Crystal & Case & Theory & Remark & Result \\
\hline
SiHCl$_{3}$* dissociating to SiHCl$_{2}$* + Cl* on Co/Si-terminated CoSi(100) at 1.3 iPr-amd/nm² & 1.56 nm² cell, iPr-amd: N,N'-diisopropylacetamidinate & RPBE//rev-vdW-DF2 & the saddle is mainly another motion than the bond's breaking; the reactant is unbound in this method, so this means little & activation barrier relative to the adsorbed reactant 0.28 eV \\
the reaction MoCl4* → MoCl3* + Cl* on Si-terminated Mo3Si(110) precovered with 14.8 H per nm² & 1.35 nm² cell & optB88-vdW//rev-vdW-DF2 & the same calculation in rev-vdW-DF2 missed its lab check on clean surfaces' barriers; an adsorbed state may be short-lived; the saddle has no imaginary mode on a rigid slab; the layer rearranges into a higher form than its reference, and a lower one may exist & activation barrier relative to the adsorbed reactant 0.58 eV \\
IrCl(CO)$_{3}$* → IrCl(CO)$_{2}$* + CO* over IrAl(110) terminated by Al and Ir, H precoverage 7.8 nm⁻² & surface cell area 1.02 nm² & r2SCAN+rVV10//rev-vdW-DF2 & the same calculation in rev-vdW-DF2 missed its lab check on clean surfaces' barriers; a bond is so stretched that an adsorbate may be little more than its pieces; an adsorbed state may be short-lived; the layer rearranges into a higher form than its reference, and a lower one may exist; further bonds break past the saddle & activation barrier relative to the adsorbed reactant 0.54 eV \\
the reaction TaF5* → TaF4* + F* on Si-terminated TaSi2(10-12) precovered with 13.8 H per nm² & 1.53 nm² cell & rev-vdW-DF2 & this method missed its lab check on clean surfaces' barriers; the layer rearranges into a higher form than its reference, and a lower one may exist & activation barrier relative to the adsorbed reactant 0.87 eV; transition-state energy referenced to the vapour-phase reactant 0.29 eV \\
the reaction AlF3* → AlF2* + F* on Al-terminated NiAl(100) & - & RPBE//rev-vdW-DF2 & - & activation barrier relative to the adsorbed reactant 0.40 eV; transition-state energy referenced to the vapour-phase reactant -1.69 eV \\
reaction Ta(NH3)Cp(CO)3* → Ta(NH3)Cp(CO)2* + CO* on N-terminated ε-TaN(10-11) & - & RPBE//rev-vdW-DF2 & the barrier may be too low, as DFT didn't follow the whole path & activation barrier relative to the adsorbed reactant 0.43 eV \\
Al(C$_{2}$H$_{5}$)$_{2}$Cl(a) → Al(C$_{2}$H$_{5}$)$_{2}$(a) + Cl(a) on the Al-terminated (10-11) face of Ni$_{2}$Al$_{3}$ & - & RPBE//rev-vdW-DF2 & - & activation barrier relative to the adsorbed reactant 0.29 eV; transition-state energy referenced to the vapour-phase reactant -0.59 eV \\
the reaction hfac* → CF3C(O)CC(CF3)O* + H* on Al/Cu-terminated θ-CuAl2(101) & hfac: hexafluoroacetylacetonate & r2SCAN+rVV10//rev-vdW-DF2 & the same calculation in rev-vdW-DF2 missed its lab check; the surface itself rearranges & activation barrier relative to the adsorbed reactant 1.52 eV \\